DFT results

When the reaction HfH3* + F* → Hf vacancy + HfH3F(g) at a top Hf atom (originally bonded to 5 F and 1 O) on amorphous HfO2 with 6.7 F per nm² (1.19 nm² cell) is calculated with rev-vdW-DF2//r2SCAN+rVV10 (remark: not checked against measurements; one patch of a glass that a learned potential made; the surface is metastable, as it has a lower form), the energy cost of releasing the etch product from the surface into the gas phase is 4.26 eV.

We ran rev-vdW-DF2//r2SCAN+rVV10 on the reaction Zn(NMe3)* + 2 F* → Zn vacancy + ZnF2(NMe3)(g) at a top Zn atom (originally bonded to 4 F and 1 O) on fluorinated w-ZnO(10-10) (11.9 F/nm²) (simulation cell with a 1.34 nm² cross-section parallel to the surface) (remark: not checked against measurements; a state may be metastable; the surface is metastable, as it has a lower form) and found that its energy cost of releasing the etch product from the surface into the gas phase is 2.34 eV.

When the reaction Hf(CH3)2* + 2 F* → Hf vacancy + HfF2(CH3)2(g) at a top Hf atom (originally bonded to 6 F) on amorphous HfF4 (1.39 nm² cell) is calculated with RPBE//r2SCAN+rVV10 (remark: not checked against measurements; one site of one small amorphous model), the energy cost of releasing the etch product from the surface into the gas phase is 0.61 eV.

We ran ωB97M-V//r2SCAN+rVV10 on the reaction La(OiPr)* + 2 F* → La vacancy + LaF2(OiPr)(g) at a top La atom (originally bonded to 9 F) on LaF3(0001) surface (simulation cell with a 1.33 nm² cross-section parallel to the surface) (remark: not checked against measurements) and found that its energy cost of releasing the etch product from the surface into the gas phase is 6.85 eV.

When the reaction CoBr2* → Co vacancy + CoBr2(g) at a top Co atom (originally bonded to 5 Cl) on CoCl2(10-14) surface (simulation cell with a 1.49 nm² cross-section parallel to the surface) is calculated with HSE06-D3(BJ)//r2SCAN+rVV10 (remark: not checked against measurements), the energy cost of releasing the etch product from the surface into the gas phase is 3.06 eV.

We ran rev-vdW-DF2//r2SCAN+rVV10 on the reaction Al(CO)* + 3 F* → Al vacancy + AlF3(CO)(g) at a top Al atom (originally bonded to 2 O and 2 F) on amorphous-phase Al2O3, θ(F) = 7.2 nm⁻² (simulation cell with a 1.11 nm² cross-section parallel to the surface) (remark: not checked against measurements; a state may be metastable; one patch of a glass that a learned potential made; the surface is metastable, as it has a lower form) and found that its energy cost of releasing the etch product from the surface into the gas phase is 2.28 eV.

We ran HSE06-D3(BJ)//r2SCAN+rVV10 on the reaction Cu(TMEDA)* + 2 Cl* → Cu vacancy + CuCl2(TMEDA)(g) (TMEDA = tetramethylethylenediamine) at a top Cu atom (originally bonded to 4 Cl) on CuCl2(001) surface (simulation cell with a 1.67 nm² cross-section parallel to the surface) (remark: not checked against measurements; a lower magnetic state may exist; a state may be metastable; its electronic state is in doubt) and found that its energy cost of releasing the etch product from the surface into the gas phase is 2.45 eV.

We ran rev-vdW-DF2//r2SCAN+rVV10 on the reaction Sr(acac)2* → Sr vacancy + Sr(acac)2(g) at a top Sr atom (originally bonded to 7 F) on SrF2(111) surface (simulation cell with a 1.29 nm² cross-section parallel to the surface) (remark: not checked against measurements; crowded by its periodic images) and found that its energy cost of releasing the etch product from the surface into the gas phase is 4.48 eV.